AlMoZr [Amm2] | r2SCAN | ε″ (interband, 3 eV): 17 | ε″ (interband, 5 eV): 8.8
AuNb2S6 [C2/m] | r2SCAN+rVV10 | ε″ (interband, 0.5 eV): 17 | ε″ (interband, 0.75 eV): 12 | ε″ (interband, 1 eV): 8.0 | ε″ (interband, 1.25 eV): 7.3 | ε″ (interband, 1.5 eV): 5.4 | ε″ (interband, 2 eV): 5.7
Au₂CaMg [R3̄m] | r2SCAN | ε″ (interband, 3 eV): 4.3 | ε″ (interband, 5 eV): 4.6
Co₂O₇Sr₃ [I4/mmm] | r2SCAN+U | ε″ (interband, 0.5 eV): 6.4 | ε″ (interband, 0.75 eV): 8.5 | ε″ (interband, 1 eV): 6.1 | ε″ (interband, 1.25 eV): 8.2 | ε″ (interband, 1.5 eV): 8.2 | ε″ (interband, 2 eV): 9.6